PaSbO5 (No. 15) by r2SCAN => electronic permittivity by r2SCAN 4.30
GdNi4In (F-43m), (111) surface by r2SCAN => surface energy 1.69 J/m²
rock-salt InP (Fm-3m), interstitial C by r2SCAN => volume that one added C atom takes up 19.5 Å³, change of the cell's net moment with one C atom added 0.00 μB
Sc2BiSe (No. 194) by r2SCAN => density 6.65 g/cm³, energy above competing phases 28 meV/atom, cohesive energy 4.53 eV/atom, states at Fermi level 0.64 per eV per atom
(105) Hf2Au surface (No. 139) by r2SCAN => work function 3.98 eV
MnSi2Te4 (No. 166) by r2SCAN+rVV10 => net moment 0.00 μB per atom
HgZn2Te3 (No. 9) by r2SCAN+rVV10 => volume 30.1 Å³ per atom
Zn(BF4)F (No. 15) by r2SCAN+rVV10 => bulk modulus 41 GPa
CaHf(BO3)2 (No. 148) by HSE06 => calculated least direct gap 6.99 eV, calculated band gap with spin-orbit coupling 6.97 eV
MgRu2O6 (No. 136), Br at an interstitial site (Br_i) by r2SCAN (remark: may include the filling of a band) => binding energy of one added Br atom -5.05 eV
(01-18) Ta3Mo2 surface (No. 166) by r2SCAN => surface energy 2.96 J/m²
Cu2CdSnS4 (Pmn21) by r2SCAN => electronic permittivity by r2SCAN 9.35
(10-14) dolomite-type BaTi(BO3)2 surface (No. 148) by r2SCAN => surface energy 0.63 J/m²
Hf5Ge2Sb2 (No. 64) by r2SCAN => net moment 0.00 μB per atom
Ti4AlSi7 (I-4m2) by r2SCAN => energy of formation -0.56 eV per atom
SrCoO2 (Cmcm), (110) surface by RPBE => adsorption energy of H by RPBE 0.15 eV, adsorption energy of O by RPBE 1.18 eV, adsorption energy of H less that of O by RPBE -1.03 eV
zinc-blende BeTe by r2SCAN+rVV10 => mean surface energy of the equilibrium shape 0.59 J/m², flatness of the equilibrium shape 1, elongation of the equilibrium shape 1, sphericity of the equilibrium shape 0.90, formation energy of a 5 nm particle -0.352 eV per atom
Gd4C2I5 (No. 12) by r2SCAN+rVV10 (remark: the magnetic order is undecided) => net moment 0.00 μB per atom
(103) C11b Ti2Pd surface by r2SCAN => surface energy 1.92 J/m²
Ho2MgTiO6 (No. 14) by the study of doping limits (r2SCAN, against HSE06's band edges) => n-type doping limit below the conduction-band bottom 0.31 eV, p-type doping limit above the valence-band top 1.87 eV
Ni7AsP2 (I4/mmm) by r2SCAN => volume 11.5 Å³ per atom
Pr12Ni6Sb (No. 204) by r2SCAN+rVV10 => volume 26.9 Å³ per atom
ThPdGa5 (P4/mmm) by r2SCAN => shear modulus 52 GPa, Young's modulus 131 GPa
B20 CoSi (P213), dilute In solute by r2SCAN => heat of solution of In 1.86 eV, heat of solution of In at saturation 1.87 eV, change of volume by one atom of In 9.9 Å³
TaTeCl9 (No. 15), Te-site Co (CoTe) by the study of a defect (r2SCAN+rVV10, against HSE06's band edges) => defect's formation energy in mid-gap, under the growth that favours it 1.99 eV
Ba15PbZr12Ti4O48 (No. 160) by r2SCANh => energy of formation -3.51 eV per atom
(131) Ta4SiC2 surface (No. 63) by r2SCAN => surface energy 2.30 J/m²
ordered Ba0.75Sr0.25TiO3 (No. 107), carriers: electrons by HSE06 with spin-orbit coupling where it matters, over all directions => mean electron mass 0.67 electron masses
TiCoPt2 (No. 123), neutral Co vacancy (VCo), Co-rich by r2SCAN => defect formation energy 1.41 eV
AgZn2AlSe4 (I-4), neutral Se vacancy by r2SCAN => change of the net moment by a vacancy 0.00 μB
ZrHg (No. 123) by r2SCAN+rVV10 (remark: the magnetic order is undecided) => largest atomic moment 0.49 μB, magnetisation 0.00 T, size of the spin polarisation at Fermi level 0.00 %, lead of parallel spins over the best other order -2 meV per magnetic atom
12R-Rb2LiFeF6 (No. 166) by r2SCAN+U => shear modulus 25 GPa, Young's modulus 64 GPa